Computed values

Task: estimate the r2SCAN+rVV10 result for tetragonal Ca4La2Bi3O2 (I4/mmm, #139).
Answer: optical absorption per unit volume of a small spherical particle in water between 400 and 700 nm 9.0 μm²/μm³ and optical absorption per unit volume of a small spherical particle in water between 700 and 1350 nm 2.1 μm²/μm³

Task: estimate the r2SCAN meta-GGA result for tetragonal ordered Hf0.5Ti2.5Fe2 (P4/mmm, #123).
Answer: d_NN(Ti–Fe) 2.55 Å and nearest-neighbour spacing d(Hf–Hf) 2.96 Å

Q: What does r2SCAN meta-GGA give for orthorhombic PdGaSn (Pnma, #62)?
A: The spectral extent of optical hyperbolicity is 0.00 eV and the interband ε_2 averaged over 800–2500 nm is 38.

Task: estimate the r2SCAN meta-GGA result for trigonal La6Ag2Au (P-3m1, #164).
Answer: partial DOS of La 5d states at E_F per eV and La atom 0.99, partial DOS of La 4f states at E_F per eV and La atom 0.13, partial DOS of Ag 4d states at E_F per eV and Ag atom 0.065 and partial DOS of Au 5d states at E_F per eV and Au atom 0.067

Task: estimate the r2SCAN meta-GGA result for trigonal CuAuNb2S4 (P-3m1, #164).
Answer: n(S 3p) per atom summed over filled states 4.5 and occupied S 3p band center relative to the valence band maximum -4.50 eV

Q: What does r2SCAN+rVV10 give for CsLiSnBr6 (P312)?
A: The electric field gradient V_zz at Cs is -6.65 ×10²¹ V/m², the EFG asymmetry (Cs) is 0.00, the Cs quadrupolar coupling magnitude is 0.551 MHz, the Cs NQR frequency ν_NQR (highest line) is 0.118 MHz, the electric field gradient V_zz at Li is 0.007 ×10²¹ V/m² and the EFG asymmetry (Li) is 0.00.

Q: What does r2SCAN+rVV10 give for orthorhombic Sr3SnS4 (Pmmm, #47)?
A: The formation energy per atom is -1.96 eV/atom.

Q: What does r2SCAN meta-GGA give for cubic K2PbUO6 (Fm-3m, #225)?
A: The electron effective mass is 46.00 m₀.

Task: estimate the r2SCAN meta-GGA result for cubic CmPt2 (Fd-3m, #227).
Answer: ratio of bulk to shear moduli (K/G) 2.29, speed of longitudinal sound waves 3.84 km s⁻¹, transverse wave speed c_T 2.02 km s⁻¹, average elastic wave velocity v_m 2.26 km s⁻¹, Debye characteristic temperature 251 K and minimum phonon thermal conductivity 0.61 W/m·K

Task: estimate the r2SCAN+U result for tetragonal KBa2CeF8 (I-4m2, #119).
Answer: atomic volume 18.3 Å3/atom

Q: What does r2SCAN meta-GGA give for YZr2Cu4Ge4 (Immm)?
A: The electric field gradient V_zz at Y is -0.42 ×10²¹ V/m², the EFG asymmetry (Y) is 0.46, the electric field gradient V_zz at Zr is 3.67 ×10²¹ V/m², the EFG asymmetry (Zr) is 0.45, the Zr quadrupolar coupling magnitude is 15.6 MHz and the Zr NQR frequency ν_NQR (highest line) is 4.52 MHz.

Task: estimate the r2SCAN+rVV10 shifted to the HSE06 gap result for triclinic C8H9CoNO6 (P-1, #2).
Answer: direct absorption onset at α = 1 μm⁻¹ 4.03 eV, calculated E_onset − E_g 0.33 eV, direct absorption onset at α = 10 μm⁻¹ 5.04 eV, coefficient of direct absorption for 589 nm light 0.00 per μm and ideal solar conversion efficiency of a 0.5 micron thick PV cell without phonon-assisted absorption 0.1 %

Task: estimate the r2SCAN meta-GGA result for trigonal ordered Rb0.5K0.5CdP (P-3m1, #164).
Answer: r2SCAN E_g w/o SOC 0.75 eV

Q: What does r2SCAN+rVV10 shifted to the HSE06 gap give for monoclinic CdSe6Br2 (C2/m, #12)?
A: The long-wavelength index of refraction is 2.55, the ε_∞ is 6.53, the optical constant n at 589 nm is 2.85, the long-wavelength birefringence is 0.329, the Δn at 589 nm is 0.265 and the direct absorption onset at α = 1 μm⁻¹ is 2.24 eV.

Task: estimate the r2SCAN meta-GGA result for orthorhombic BaMg2O3 (Immm, #71).
Answer: effective hole mass parallel to b 0.63 m₀, hole effective mass along a 1.6 m₀ and c-axis hole mass m_h,c 2.7 m₀

Task: estimate the r2SCAN meta-GGA result for monoclinic PtCuGa (C2/m, #12).
Answer: second-order elastic constant C44 50.1 GPa, second-order elastic constant C55 47.2 GPa, second-order elastic constant C66 49.9 GPa, second-order elastic constant C15 8.0 GPa, second-order elastic constant C25 15.1 GPa and second-order elastic constant C35 -42.1 GPa